[r²SCAN] 4H-SiC, nearest-neighbor As_Si–C_i pair, most stable geometry for each charge state (remark: the spin is unsure; the pair may not be bound; not checked against measurements): lowest diagonal component of the elastic dipole tensor in its principal axes, for charge state +1 and a Fermi level at the valence band edge (positive if it swells the crystal) = 13.8 eV, P2 (principal elastic dipole components ordered P1 ≤ P2 ≤ P3, positive = expansive), q = +1, EF = E_VBM = 15.7 eV, largest eigenvalue of the defect force-dipole tensor at charge +1, with the Fermi level at the valence band edge (positive when the defect expands the lattice) = 36.3 eV